monoclinic TlGeCl$_2$F (P2$_1$/m, No. 11) by r²SCAN → density-of-states mass of the electrons 0.85 mₑ, electron mass in the lightest direction 0.34 mₑ, electron mass in the heaviest direction 2.00 mₑ, electrons' distance to the next band at their edge 1.08 eV, density-of-states mass of the holes 4.04 mₑ, hole mass in the lightest direction 1.29 mₑ
tetragonal Zn$_4$CdCl$_{10}$ (P4$_2$/n, No. 86) by r²SCAN+rVV10 → density 3.29 g/cm³, energy above competing phases 22 meV/atom, cohesive energy 2.81 eV/atom
rhombohedral Ba$_3$ClF$_5$ (R3m, No. 160), element: F, temperature: 800, vacancies: 0 by PET-MAD corrected by r²SCAN, by classical dynamics → log10 of F's tracer diffusion coefficient (or its upper limit) at 800 K in the perfect crystal, in dynamics under a potential corrected by DFT -5.46 cm²/s, log ionic conductivity of F (or its upper limit) at 800 K in the perfect crystal -0.41 log₁₀ of S/cm, activation energy of F's diffusion in the perfect crystal, in dynamics under a potential corrected by DFT 0.34 eV
monoclinic ScZn$_2$Mg$_6$LiO$_{10}$ (C2/m, No. 12) by r²SCAN → binding energy of a hydrogen-like donor 35.21 meV, orbital radius of a hydrogen-like donor 14.4 Å, static permittivity that screens a point charge 14.0
TiSeS (P3m1) by rev-vdW-DF2 → theoretical band gap 0.00 eV
tetragonal indium oxybromide (P4/nmm, No. 129) by r²SCAN+rVV10 → density 4.81 g/cm³, energy above competing phases 109 meV/atom, cohesive energy 3.73 eV/atom
Cu2O, doped with 10^18 cm⁻³ N, grown at 880 °C with anion share 0.5 by VASP (PBEsol) → acceptor level 0.145 eV
orthorhombic germanium diiodide (011) surface (Pmmn, No. 59) by r²SCAN+D4 (remark: perhaps lowered by a distortion) → surface energy 0.10 J/m2
Rh3AsTe3 (Cm) by PBE → net moment 0.00 μB/atom
V Σ5(210) with C by our DFT code (PBE) → segregation energy -1.42 eV per solute, embrittling potency -0.987 eV per solute, segregation energy of the least bound solute -1.42 eV, boundary expansion 0.279 Å
K2B3ON3 (P321) by r²SCAN+rVV10 → volume 14.6 Å³/atom
orthorhombic Bi$_3$Tl$_3$Ca$_2$ (111) surface (Pmmm, No. 47) by r²SCAN+rVV10 → surface energy 0.56 J/m2
Pd2ZrAl (P63/mmc) by r²SCAN → density 8.11 g/cm³, energy above competing phases 25 meV/atom, cohesive energy 5.20 eV/atom, states at Fermi level 0.76 per eV per atom
Nb2WO6(SeO3)2 (C2) by HSE06+D3 → net moment 0.00 μB/atom
SmThNF4 (R-3m) by PBEsol → mean surface energy of the equilibrium shape 0.63 J/m², share of the equilibrium shape on its main form of face 43 %, flatness of the equilibrium shape 1.63, elongation of the equilibrium shape 1, formation energy of a 5 nm particle -3.492 eV per atom
triclinic GaZn$_2$Se$_3$Cl (P1, No. 1) by LDA → density 4.93 g/cm³